Simulation summary

hafnium silicate (space group I4$_{1}$/amd), pair made of substitutional lanthanum on the hafnium site and substitutional phosphorus on the silicon site, charge -1, spin 1/2, about C1 symmetry, nucleus: O with 1 Si at 1.63 Å and 2 Hf at 2.11 to 2.26 Å, 3.21 Å from the atom with the most spin
functional: r2SCAN on HSE06 geometries
remark: this charge is never the stable one; in a test radical the isotropic part was over 25% off the all-electron value
¹⁷O hyperfine coupling (A$_{xx}$ + A$_{yy}$ + A$_{zz}$)/3: -13.9 MHz
anisotropic ¹⁷O hyperfine coupling constant b (A∥ = a + 2b): -2.30 MHz

zinc-blende GaP (space group F-43m), O on P's site next to S on P's site, charge +1, spin 1/2, about Cs symmetry, nucleus: O with 3 Ga at 2.00 to 2.01 Å, part of the defect, 2.84 Å from the atom with the most spin
functional: DD-PBE0 on HSE06 geometries
remark: this charge is never the stable one
¹⁷O hyperfine coupling (A$_{xx}$ + A$_{yy}$ + A$_{zz}$)/3: -138 MHz
anisotropic ¹⁷O hyperfine coupling constant b (A∥ = a + 2b): -9.23 MHz
¹⁷O quadrupolar coupling constant C$_{Q}$: 6.18 MHz
Voronoi spin population of the atom: 0.100 electrons

α-quartz silica (space group P3$_{2}$21), pair made of substitutional sulfur on the oxygen site and substitutional tin on the silicon site, charge +3, spin 1/2, about C1 symmetry, nucleus: O with 2 Si at 1.61 to 1.62 Å, 2.97 Å from the atom with the most spin
functional: PBEsol on HSE06 geometries
¹⁷O hyperfine coupling (A$_{xx}$ + A$_{yy}$ + A$_{zz}$)/3: -10.9 MHz
anisotropic ¹⁷O hyperfine coupling constant b (A∥ = a + 2b): -4.42 MHz
¹⁷O quadrupolar coupling constant C$_{Q}$: -5.06 MHz
Voronoi spin population of the atom: 0.033 electrons

monoclinic zirconia, pair made of substitutional niobium on the zirconium site and interstitial hydrogen, charge +1, spin 1/2, about C1 symmetry, nucleus: O with 1 Nb at 2.15 Å and 3 Zr at 2.17 to 2.28 Å, 2.15 Å from the atom with the most spin
functional: DD-PBE0 on HSE06 geometries
¹⁷O hyperfine coupling (A$_{xx}$ + A$_{yy}$ + A$_{zz}$)/3: -0.85 MHz
anisotropic ¹⁷O hyperfine coupling constant b (A∥ = a + 2b): -3.06 MHz
¹⁷O quadrupolar coupling constant C$_{Q}$: 1.03 MHz
Voronoi spin population of the atom: 0.022 electrons

bixbyite indium oxide (space group Ia-3), pair made of substitutional magnesium on the indium site and interstitial fluorine, charge -1, spin 1/2, on the In site with 6 O at a mean 2.18 Å, about C1 symmetry, nucleus: O with 1 Mg at 2.01 Å and 2 In at 2.18 to 2.26 Å, with the most spin
functional: r2SCAN on HSE06 geometries
remark: a lower, rearranged state exists; in a test radical the isotropic part was over 25% off the all-electron value
¹⁷O hyperfine coupling (A$_{xx}$ + A$_{yy}$ + A$_{zz}$)/3: -100 MHz
anisotropic ¹⁷O hyperfine coupling constant b (A∥ = a + 2b): -124 MHz

ordered Hf$_{0.5}$Zr$_{0.5}$O$_{2}$ (space group Pc), pair made of substitutional aluminum on the zirconium site and substitutional tungsten on the hafnium site, polar orthorhombic phase, Hf and Zr in alternate (001) planes, charge 0, spin 1/2, about C1 symmetry, nucleus: O with 1 W at 1.97 Å, 1 Hf at 2.19 Å and 1 Zr at 2.26 Å, 1.97 Å from the atom with the most spin
functional: r2SCAN on HSE06 geometries
remark: in a test radical the isotropic part was over 25% off the all-electron value
¹⁷O hyperfine coupling (A$_{xx}$ + A$_{yy}$ + A$_{zz}$)/3: -2.52 MHz
anisotropic ¹⁷O hyperfine coupling constant b (A∥ = a + 2b): -5.26 MHz

sapphire (alumina), pair made of substitutional hafnium on the aluminum site and substitutional nitrogen on the oxygen site, charge -1, spin 1/2, about C1 symmetry, nucleus: O with 3 Al at 1.81 to 1.94 Å and 1 Hf at 2.07 Å, 2.07 Å from the atom with the most spin
functional: DD-PBE0 on HSE06 geometries
¹⁷O hyperfine coupling (A$_{xx}$ + A$_{yy}$ + A$_{zz}$)/3: 2.17 MHz
anisotropic ¹⁷O hyperfine coupling constant b (A∥ = a + 2b): -6.88 MHz
¹⁷O quadrupolar coupling constant C$_{Q}$: 2.13 MHz
Voronoi spin population of the atom: 0.077 electrons

Si2N2O (space group Cmc21), F on O's site next to O on N's site, charge +1, spin 1/2, about C1 symmetry, nucleus: O with 2 Si at 1.60 to 1.64 Å, 3.51 Å from the atom with the most spin
functional: DD-PBE0 on HSE06 geometries
remark: this charge is never the stable one
¹⁷O hyperfine coupling (A$_{xx}$ + A$_{yy}$ + A$_{zz}$)/3: -2.78 MHz
anisotropic ¹⁷O hyperfine coupling constant b (A∥ = a + 2b): -1.63 MHz
¹⁷O quadrupolar coupling constant C$_{Q}$: -5.67 MHz
Voronoi spin population of the atom: 0.019 electrons

magnesium oxide (space group Fm-3m), pair made of substitutional lithium on the magnesium site and a missing magnesium atom, charge 0, spin 1/2, about C2v symmetry, nucleus: O with 5 Mg at 2.00 to 2.06 Å, 3.07 Å from the atom with the most spin, mean of 2 alike
functional: PBEsol on HSE06 geometries
¹⁷O hyperfine coupling (A$_{xx}$ + A$_{yy}$ + A$_{zz}$)/3: -3.95 MHz
anisotropic ¹⁷O hyperfine coupling constant b (A∥ = a + 2b): -6.16 MHz
¹⁷O quadrupolar coupling constant C$_{Q}$: 0.64 MHz
Voronoi spin population of the atom: 0.038 electrons

beta-gallium oxide (space group C2/m), substitutional potassium on the gallium site, charge +2, spin 2, on the Ga site with 4 O at a mean 1.84 Å, about C1 symmetry, nucleus: O with 3 Ga at 1.86 to 2.01 Å, 5.29 Å from the atom with the most spin
functional: DD-PBE0 on HSE06 geometries
remark: a lower, rearranged state exists; the ground state is unsure
¹⁷O hyperfine coupling (A$_{xx}$ + A$_{yy}$ + A$_{zz}$)/3: -12.3 MHz
anisotropic ¹⁷O hyperfine coupling constant b (A∥ = a + 2b): -14.9 MHz
¹⁷O quadrupolar coupling constant C$_{Q}$: 3.01 MHz
Voronoi spin population of the atom: 0.355 electrons

rutile titanium dioxide, substitutional nickel on the titanium site, charge +1, spin 1/2, about C1 symmetry, nucleus: O with 1 Ni at 1.85 Å and 2 Ti at 1.93 to 2.00 Å, 3.71 Å from the atom with the most spin
functional: PBEsol on HSE06 geometries
remark: this charge is never the stable one; the ground state is unsure
¹⁷O hyperfine coupling (A$_{xx}$ + A$_{yy}$ + A$_{zz}$)/3: 1.02 MHz
anisotropic ¹⁷O hyperfine coupling constant b (A∥ = a + 2b): 5.22 MHz
¹⁷O quadrupolar coupling constant C$_{Q}$: -5.34 MHz
Voronoi spin population of the atom: 0.034 electrons

monoclinic HfO2 (space group P21/c), C on O's site next to W on Hf's site, charge -1, spin 1/2, on the O site with 4 Hf at a mean 2.20 Å, about C1 symmetry, nucleus: O with 1 W at 2.14 Å and 3 Hf at 2.15 to 2.29 Å, 2.14 Å from the atom with the most spin
functional: r2SCAN on HSE06 geometries
remark: in a test radical the isotropic part was over 25% off the all-electron value
¹⁷O hyperfine coupling (A$_{xx}$ + A$_{yy}$ + A$_{zz}$)/3: -8.43 MHz
anisotropic ¹⁷O hyperfine coupling constant b (A∥ = a + 2b): -3.44 MHz